Simulation summary

[ωB97X-D3(BJ)] gas-phase reaction IrH(PF3)4 + HCl → IrCl(PF3)4 + H2: R_Ir–H (reacting bond in reactant 1) = 1.63 Å, Mayer bond order of the first reactant's reacting iridium–hydrogen bond = 0.72, Ir Hirshfeld charge (first reactant) = -0.23 e, separation between the H and Cl atoms of the second reactant's reacting bond = 1.28 Å, MBO of the reacting H–Cl bond in reactant 2 = 0.99